Within r²SCAN, the (011) face of Ba3MgGeN4 (Pnna) (outermost layer a half-occupied layer of MgN2, subsurface Ba) is found to have a change in distance of the outermost Mg atoms from the slab midplane on relaxation of -0.24 Å.
Within HSE06, Si on Zr's site next to interstitial F in monoclinic ZrO2 (P21/c) (remark: Si_Zr–F_i can rearrange into a lower defect; the host may rearrange around Si_Zr–F_i(+2); F_i(+1) can rearrange into a lower defect; F_i can rearrange into a lower defect) is found to have a binding energy Eb for Si_Zr^+1 + F_i^+1 ⇌ (Si_Zr-F_i)^+2 (positive if bound) of 0.41 eV.
Within r²SCAN, the (0001) face of BaPt2O6 (P-31m) (outermost layer a half-occupied layer of Ba, subsurface 3 O) is found to have a mean in-plane tensile surface stress of -0.4 N/m.
Within r2SCAN with HSE06 band edges, a Zn vacancy in SrZnPF (P4/nmm) (in the growth limit that most favours this defect) (remark: further charges may be stable) is found to have a formation energy (charge +2, Fermi level at VBM) of 1.82 eV, a formation energy (charge +1, Fermi level at VBM) of 2.78 eV, a formation energy (charge 0, Fermi level at VBM) of 1.85 eV and a formation energy (charge -2, Fermi level at VBM) of 2.38 eV.
The (201) face of Mn4OF6 (P42/nmc) (outermost layer 3 F, subsurface O, 3 F and 4 Mn) was studied in r2SCAN+U, where its surface energy γ equals 0.57 J m⁻².
A Ge-on-S antisite in olivine-type Mg2GeS4 (Wyckoff 8d, x = 0.17, y = 0.52, z = 0.25) was studied in r2SCAN with HSE06 band edges, where its emission linewidth at 300 K for hole capture by the 0 charge state equals 0.53 eV.
The (11-20) face of aphthitalite (tripotassium sodium disulfate) (outermost layer 2 O, subsurface K3NaS2O4, from the bulk band edges) was studied in r²SCAN, where its ionization potential (IP) equals 6.84 eV.
Within r2SCAN+rVV10 with HSE06 band edges, interstitial Se in PtTeSe4 (C2/m) (remark: further charges may be stable) is found to have a trap level Et − Ev (0/-2) of 0.10 eV and a trap depth Ec − Et (0/-2) of 0.32 eV.